Computed values

Within r2SCAN, hexagonal MnFeP (P-62m) is found to have a ρ of 6.83 g cm⁻³, an E_hull (compound itself excluded from the hull) of -74 meV atom⁻¹, an atomisation energy per atom of 4.30 eV per atom and a Fermi-level density of states of 0.26 per eV per atom.